Computed values

When the reaction MoCl4* + H2 → MoHCl3* + HCl on hydroxylated monoclinic ZrO2(-111), with 4.5 bridging OH per nm², carrying the product of MoCl5 → MoCl4* + Cl* (1.33 nm² cell) is calculated with HSE06-D3(BJ)//r²SCAN+rVV10 (remark: not checked against measurements; the precursor's own reaction is doubtful; the reference surface relaxed to a lower form), the reaction energy (from the separated reactants to the adsorbed products) is 1.40 eV, the reaction energy (from the separated reactants to the separated products) is 1.62 eV and the desorption energy of the gaseous product is 0.22 eV.